Calculated properties

- fcc Ir(100) with one adsorbed C atom per cell, 118 Å² surface cell: r²SCAN average Ir–C bond length between deposited atoms and the substrate 2.13 Å